Simulation summary

* orthorhombic MgZn<sub>2</sub>O<sub>3</sub> (Imm2, No. 44): r²SCAN r2SCAN-BTE phonon thermal conductivity at 300 K, maximised over all directions 39.60 W/m·K
* rhombohedral Cu<sub>3</sub>Au<sub>3</sub>Ta<sub>2</sub>Se<sub>8</sub> (R3m, No. 160): HSE06 formation enthalpy -0.54 eV per atom
* monoclinic Rb<sub>2</sub>HfO<sub>3</sub> (P2<sub>1</sub>, No. 4), (001)-oriented surface: r²SCAN surface energy γ 0.24 J/m2
* MgCo6GaGe5 (P-6m2): r²SCAN formation enthalpy -0.09 eV per atom
* NiZnAl4 (P4/mcc), (101) surface, no spin: r²SCAN WF 4.51 eV
* tetragonal CsAu<sub>2</sub>Cd<sub>2</sub> (I4/mmm, No. 139), (112)-oriented surface: r2SCAN+rVV10 WF 3.04 eV
* orthorhombic In<sub>2</sub>AlAsP<sub>3</sub>H<sub>3</sub> (Cmc2<sub>1</sub>, No. 36): HSEsol calculated lowest direct bandgap 2.19 eV, calculated band gap including spin-orbit coupling 2.17 eV, calculated density 3.58 g cm⁻³, decomposition energy ΔE<sub>d</sub> (compound minus competing phases) 53 meV/atom
* K2Zn5Sb4 (Cmcm), temperature: 300: Boltzmann equation in PET-MAD, on a structure that the potential relaxed and DFT didn't mean ratio of phonon linewidth to phonon frequency at 300 K from the Boltzmann equation with MLIP force constants 8.86 %